compound  symmetry  theory  energy relative to the composition-weighted average of Ni₃Co and Cu₃Co in their Pm-3m forms [meV/atom]  VRH Poisson's ratio  longitudinal sound velocity vl (polycrystalline) [km s⁻¹]  S-wave velocity of the polycrystalline material [km s⁻¹]  θD from elastic constants [K]
Co₂Cu₅Ni  I4/mmm, No. 139  DFT (PBEsol)  17.05  0.347  5.392  2.612  393.0